DFT results

Calculations on a surface Hf atom (bonded to 6 O; 1.7 Å below the adsorbate-free surface's top heavy atom; one of 3 alike) beside reacted SiH2 (turned into H3OSi (with OH from the slab, on O)) on a-HfO2 with OH coverage of 6.7 nm⁻² (coverage 0.84 per nm²) with PBEsol ΔSCF on r2SCAN+rVV10 geometries (remark: its lab check passed, but had no case like this; one small patch, and a learned potential made the glass; its calibration, in a metal, may not carry over; other products may be lower; less sure, as electrons probably drifted into a level that the hole pulls down; less sure for a transition metal in a compound) yield a Hf 4f7/2 binding energy (referenced to the vacuum level of the adsorbate-free surface, calibrated to one measured line) of 19.76 eV.